{"compound": "InGa2P2Sb", "space_group": "Imm2", "system": "+1.5% biaxial strain in the (010) plane, other dimensions held", "method": "PET-OMAD-S (machine-learned potential)", "E(ε) − E(0) [meV/atom]": 4.730, "avg. in-plane stress (+ = tension) [GPa]": 2.016}
{"compound": "In4AlGa5As8Bi2", "space_group": "C2", "system": "+1.5% shear strain between [010] and [100]", "method": "optPBE-vdW", "E(ε) − E(0) [meV/atom]": 0.665, "shear stress [GPa]": 0.499}
{"compound": "hexagonal close-packed Al", "system": "uniaxially strained by -0.8% along [0001]", "method": "DFT (LDA)", "remark": "doubtful: the k-mesh, or the interpolation on it, may be too coarse", "E(ε) − E(0) [meV/atom]": 0.666, "uniaxial stress (tension positive) [GPa]": -1.519}
{"compound": "ordered Hf₀.₇₅Ti₀.₂₅S₂", "system": "2D sheet, -1.5% in-plane biaxial strain", "method": "DFT-PBEsol", "E(ε) − E(0) [meV/atom]": 5.198, "mean in-plane stress (σ_xx + σ_yy)/2 (negative in compression) [N/m]": -1.581}
{"compound": "Nb3Al", "space_group": "P4/mmm", "system": "+3% shear strain between [110] and [001]", "method": "PET-OMat-S (machine-learned potential)", "E(ε) − E(0) [meV/atom]": 2.518, "shear stress [GPa]": 1.558}
{"compound": "Ga₂Se₂Te", "space_group": "I4₁md", "system": "(001)-plane biaxial strain: +0.75%", "method": "DFT (r2SCAN)", "E(ε) − E(0) [meV/atom]": 0.528, "avg. in-plane stress (+ = tension) [GPa]": 0.475}
{"compound": "FeSn₄", "space_group": "P4/mcc", "system": "(001) in-plane biaxial strain of +1.5%, no out-of-plane cell relaxation", "method": "DFT-PBEsol", "E(ε) − E(0) [meV/atom]": 4.194, "avg. in-plane stress (+ = tension) [GPa]": 1.864}
{"compound": "ordered Hf₀.₇₅Zr₀.₂₅O₂", "space_group": "I4̄2m", "system": "(001)-plane biaxial strain: +1%", "method": "PET-OMAD-S (machine-learned potential)", "E(ε) − E(0) [meV/atom]": 3.749, "avg. in-plane stress (+ = tension) [GPa]": 5.441}
{"compound": "cubic TiAl₃", "system": "(001)-plane biaxial strain: +0.75%", "method": "MACE-MPA-0 (machine-learned potential)", "E(ε) − E(0) [meV/atom]": 0.971, "avg. in-plane stress (+ = tension) [GPa]": 1.313}
{"compound": "ordered HfPtS₁.₅Se₂.₅", "space_group": "P3m1", "system": "uniaxially strained by +1% along [11̄00]", "method": "r2SCAN+D3(BJ)", "E(ε) − E(0) [meV/atom]": 0.902, "uniaxial stress (tension positive) [GPa]": 1.350}
{"compound": "χ-WCo₃", "system": "(101̄0)-plane biaxial strain: +0.8%", "method": "EAM (force field)", "E(ε) − E(0) [meV/atom]": -47.87, "avg. in-plane stress (+ = tension) [GPa]": -7.851}
{"compound": "PdNi₂", "space_group": "P3̄m1", "system": "(0001)-plane biaxial strain: +0.75%", "method": "MEAM (force field)", "E(ε) − E(0) [meV/atom]": 1.507, "avg. in-plane stress (+ = tension) [GPa]": 2.522}
{"compound": "Cr2FeGaN", "space_group": "P4/mmm", "system": "-1.2% biaxial strain in the (001) plane", "method": "rMS-RPBEl", "remark": "doubtful", "E(ε) − E(0) [meV/atom]": 4.260, "avg. in-plane stress (+ = tension) [GPa]": -5.392}
{"compound": "Hf₃NbO₈", "space_group": "P4̄m2", "system": "(001) in-plane biaxial strain of -2.25%, no out-of-plane cell relaxation", "method": "rev-vdW-DF2", "E(ε) − E(0) [meV/atom]": 22.17, "avg. in-plane stress (+ = tension) [GPa]": -15.35}
{"compound": "Hg8SeTe7", "space_group": "Pmm2", "system": "+1.2% biaxial strain in the (001) plane", "method": "Stillinger-Weber (force field)", "E(ε) − E(0) [meV/atom]": 1.429, "avg. in-plane stress (+ = tension) [GPa]": 0.574}
{"compound": "Pd₂CuGa", "space_group": "P4/mmm", "system": "(001)-plane biaxial strain: +0.8%", "method": "PET-OMat-S (machine-learned potential)", "E(ε) − E(0) [meV/atom]": 0.782, "avg. in-plane stress (+ = tension) [GPa]": 1.073}
{"compound": "CuAgAl₂Te₄", "space_group": "P1", "system": "(001)-plane biaxial strain: +3%", "method": "SevenNet-0 (machine-learned potential)", "E(ε) − E(0) [meV/atom]": 10.24, "avg. in-plane stress (+ = tension) [GPa]": 1.833}
{"compound": "Ti₆Fe₂Co₃Ir", "space_group": "I4mm", "system": "(110)-plane biaxial strain: -4.5%", "method": "MACE-MPA-0 (machine-learned potential)", "E(ε) − E(0) [meV/atom]": 32.02, "avg. in-plane stress (+ = tension) [GPa]": -8.128}
{"compound": "NbVN2", "space_group": "Pmm2", "system": "+0.5% uniaxial strain along [010]", "method": "SevenNet-0 (machine-learned potential)", "E(ε) − E(0) [meV/atom]": 0.262, "uniaxial stress (tension positive) [GPa]": 1.683}
{"compound": "USn", "space_group": "R3̄m", "system": "uniaxially strained by +2.4% along [0001]", "method": "DFT-PBEsol", "remark": "doubtful", "E(ε) − E(0) [meV/atom]": 7.366}
{"compound": "pyrite-type PbO2", "space_group": "Pa-3", "system": "+4.5% uniaxial strain along [001]", "method": "DFT-PBEsol", "E(ε) − E(0) [meV/atom]": 10.45, "uniaxial stress (tension positive) [GPa]": 5.890}
{"compound": "beta-BiNbO₄", "system": "(010)-plane biaxial strain: -1%", "method": "PET-OMat-S (machine-learned potential)", "E(ε) − E(0) [meV/atom]": 1.494, "avg. in-plane stress (+ = tension) [GPa]": -1.690}
{"compound": "ScGe2", "space_group": "Cmcm", "system": "-1.6% biaxial strain in the (001) plane", "method": "PET-OMAD-S (machine-learned potential)", "E(ε) − E(0) [meV/atom]": 4.086, "avg. in-plane stress (+ = tension) [GPa]": -2.392}
{"compound": "SnSbSe₂", "space_group": "P2₁/m", "system": "(001)-plane biaxial strain: -1%", "method": "SevenNet-l3i5 (machine-learned potential)", "E(ε) − E(0) [meV/atom]": 0.460, "avg. in-plane stress (+ = tension) [GPa]": -0.268}
{"compound": "UCu₂P₂", "space_group": "P3̄m1", "system": "(101̄0)-plane biaxial strain: +2.25%", "method": "SevenNet-l3i5 (machine-learned potential)", "E(ε) − E(0) [meV/atom]": 8.062, "avg. in-plane stress (+ = tension) [GPa]": 3.441}
{"compound": "LuSe₂", "space_group": "Pmmn", "system": "uniaxially strained by +3% along [100]", "method": "DFT (r2SCAN)", "remark": "doubtful: the cells may differ in a second way, such as a distortion that only some of them made, so their differences needn't come from the stated change", "E(ε) − E(0) [meV/atom]": -5.190, "uniaxial stress (tension positive) [GPa]": 2.860}
{"compound": "Ca₄Sn₂S₃O₅", "space_group": "Pm", "system": "(001)-plane biaxial strain: -0.5%", "method": "DFT (r2SCAN)", "E(ε) − E(0) [meV/atom]": 0.506, "avg. in-plane stress (+ = tension) [GPa]": -0.777}
{"compound": "ZrTa5B6", "space_group": "C2/m", "system": "+2% biaxial strain in the (001) plane, other dimensions held", "method": "PET-MAD-S 1.6 (machine-learned potential)", "E(ε) − E(0) [meV/atom]": 16.80, "avg. in-plane stress (+ = tension) [GPa]": 10.34}
{"compound": "ZrPdSi", "space_group": "Pnma", "system": "(001) in-plane biaxial strain of +4.5%, no out-of-plane cell relaxation", "method": "DFT-PBEsol", "E(ε) − E(0) [meV/atom]": 72.58, "avg. in-plane stress (+ = tension) [GPa]": 14.41}
{"compound": "ordered Ga₀.₂₅Al₀.₇₅P₀.₅As₀.₅", "space_group": "Amm2", "system": "(010)-plane biaxial strain: -1.6%", "method": "PET-OMat-S (machine-learned potential)", "E(ε) − E(0) [meV/atom]": 5.384, "avg. in-plane stress (+ = tension) [GPa]": -2.480}
{"compound": "NpAl₃", "space_group": "Pm3̄m", "system": "uniaxially strained by +3% along [110]", "method": "SevenNet-0 (machine-learned potential)", "remark": "not the ground state", "E(ε) − E(0) [meV/atom]": 3.085, "uniaxial stress (tension positive) [GPa]": 1.645}
{"compound": "Ga7P5Sb2", "space_group": "R3m", "system": "+1.5% biaxial strain in the (10-10) plane", "method": "OFR2", "E(ε) − E(0) [meV/atom]": 4.576, "avg. in-plane stress (+ = tension) [GPa]": 2.386}